## zinc-blende GaAs (F-43m), N on As's site next to Zn on Ga's site
DFT-r2SCAN results
binding energy Eb ((N(As)–Zn(Ga))[−1] formed from N(As)[0] + Zn(Ga)[−1], energy released on pairing): 0.23 eV

## ZnO, Vac(O)-Si(Zn) complex
PBE0 results
remark: Si_Zn–v_O(+4) may not be converged
binding energy Eb ((Si(Zn)–Vac(O))[+4] formed from Si(Zn)[+2] + Vac(O)[+2], energy released on pairing): -1.64 eV

## ordered Hf0.5Zr0.5O2 (Pc), Vac(O)-Mg(Hf) complex, modeled as an ordered alloy
DFT-HSE06 results
remark: the host may rearrange around Mg_Hf–v_O(+2); a lower state of Mg_Hf–v_O(+2) may be missing; the host may rearrange around Mg_Hf(+1); a lower state of Mg_Hf(+1) may be missing
binding energy Eb (Fermi level at the host's own trapped hole's level, energy released on pairing): 0.98 eV

## Si2N2O (Cmc21), C on N's site next to C on N's site
DFT-HSE06 results
binding energy Eb (p-type limit, EF = Ev, energy released on pairing): 0.94 eV
binding energy Eb (EF = Ev + Eg/2, energy released on pairing): -0.44 eV
binding energy Eb (n-type limit, EF = Ec, energy released on pairing): -0.83 eV
binding energy Eb (neutral defects, energy released on pairing): -0.02 eV

## sphalerite (ZnS), Vac(Zn)-Al(Zn) complex
DFT-HSE06 results
binding energy Eb (EF = Ev + Eg/2, energy released on pairing): 0.98 eV
binding energy Eb (n-type limit, EF = Ec, energy released on pairing): 0.98 eV
binding energy Eb (neutral defects, energy released on pairing): 3.03 eV

## zircon-type HfSiO4, Vac(Si)-Ti(Hf) complex
DFT-HSE06 results
remark: Ti_Hf–v_Si can rearrange into a lower defect; v_Si can rearrange into a lower defect
binding energy Eb ((Ti(Hf)–Vac(Si))[−1] formed from Ti(Hf)[0] + Vac(Si)[−1], energy released on pairing): 0.87 eV
binding energy Eb ((Ti(Hf)–Vac(Si))[−3] formed from Ti(Hf)[0] + Vac(Si)[−3], energy released on pairing): 1.30 eV

## alpha-Al2O3 (R-3c), H(i)-Ti(Al) complex
DFT-r2SCAN results
binding energy Eb ((Ti(Al)–H(i))[+2] formed from Ti(Al)[+1] + H(i)[+1], energy released on pairing): -0.40 eV
binding energy Eb ((Ti(Al)–H(i))[+1] formed from Ti(Al)[0] + H(i)[+1], energy released on pairing): 0.13 eV
binding energy Eb ((Ti(Al)–H(i))[0] formed from Ti(Al)[0] + H(i)[0], energy released on pairing): 2.25 eV
binding energy Eb ((Ti(Al)–H(i))[−1] formed from Ti(Al)[0] + H(i)[−1], energy released on pairing): 1.45 eV
binding energy Eb ((Ti(Al)–H(i))[−2] formed from Ti(Al)[−1] + H(i)[−1], energy released on pairing): 0.53 eV

## Si, Sb(Si)-Au(Si) complex
DFT-r2SCAN results
binding energy Eb ((Au(Si)–Sb(Si))[+1] formed from Au(Si)[0] + Sb(Si)[+1], energy released on pairing): 0.15 eV
binding energy Eb ((Au(Si)–Sb(Si))[0] formed from Au(Si)[−1] + Sb(Si)[+1], energy released on pairing): 0.60 eV

## hexagonal La2O3 (P-3m1), H(i)-H(i) complex
DFT-HSE06 results
binding energy Eb (Fermi level at the host's own trapped hole's level, energy released on pairing): 0.19 eV
binding energy Eb (EF = Ev + Eg/2, energy released on pairing): 0.19 eV
binding energy Eb (n-type limit, EF = Ec, energy released on pairing): -0.11 eV
binding energy Eb (neutral defects, energy released on pairing): 3.73 eV

## monoclinic ZrO2 (P21/c), La on Zr's site next to Mg on Zr's site
DFT-HSE06 results
binding energy Eb ((La(Zr)–Mg(Zr))[−3] formed from La(Zr)[−1] + Mg(Zr)[−2], energy released on pairing): -0.12 eV

## zinc blende Si0.5Ge0.5, H(i)-Vac(Si) complex, modeled as an ordered alloy
DFT-HSE06 results
binding energy Eb ((Vac(Si)–H(i))[+1] formed from Vac(Si)[0] + H(i)[+1], energy released on pairing): 1.62 eV
binding energy Eb ((Vac(Si)–H(i))[0] formed from Vac(Si)[−1] + H(i)[+1], energy released on pairing): 1.89 eV
binding energy Eb ((Vac(Si)–H(i))[−1] formed from Vac(Si)[0] + H(i)[−1], energy released on pairing): 2.07 eV
binding energy Eb ((Vac(Si)–H(i))[−2] formed from Vac(Si)[−1] + H(i)[−1], energy released on pairing): 1.59 eV
binding energy Eb ((Vac(Si)–H(i))[−3] formed from Vac(Si)[−2] + H(i)[−1], energy released on pairing): 1.37 eV

## monoclinic Ga2O3, Ti(Ga)-Cl(O) complex
DFT-HSE06 results
binding energy Eb ((Cl(O)–Ti(Ga))[+2] formed from Cl(O)[+1] + Ti(Ga)[+1], energy released on pairing): -0.67 eV
binding energy Eb ((Cl(O)–Ti(Ga))[+1] formed from Cl(O)[+1] + Ti(Ga)[0], energy released on pairing): -0.04 eV